Computed values

| Compound | Space group | System | Functional | Remark | Result |
|---|---|---|---|---|---|
| Ti3Ni2Au3 | P-62m | Hg_Au, on 1 of 9 sublattice sites | SG4 | - | mean density of states in a window of roughly ±0.4 eV centred on EF 0.946 states/eV per atom |
| (010) RbH2OF surface | Pnma | t_film = 4.1 Å | GGA-PBEsol | doubtful: the cells may differ in a second way, such as a distortion that only some of them made, so their differences needn't come from the stated change | electron affinity 1.0 eV |
| Ga3AlAs2Sb2 | C2 | - | HSE | - | calculated maximum gap around the Fermi energy 1.299 eV; calculated ε(lowest unoccupied) − ε(highest occupied) 1.299 eV |
| (110) HfZr2Zn3 surface | P4/mmm | t_film = 11.6 Å | HSE | - | mean density of states in a window of roughly ±0.2 eV centred on EF 0.482 states/eV per atom |
| Na2SnGeF4Br2 | Pm | - | DD-r2SCANH | - | calculated Eg 5.6 eV |
| (110) Ni3CuAl2 surface | P4/mmm | t_film = 8.2 Å | vdW-DF-cx | - | mean density of states in a window of roughly ±0.2 eV centred on EF 0.510 states/eV per atom |
| In7Ag | P-6m2 | - | r²SCAN | - | mean density of states in a window of roughly ±0.4 eV centred on EF 0.430 states/eV per atom |
| YbRu2P2 | I4/mmm | Ru_Yb^{0}, 25-atom supercell, referenced to the pure elements | HSE | doubtful: it includes the strain energy of another functional's geometry | E_form 3.6 eV |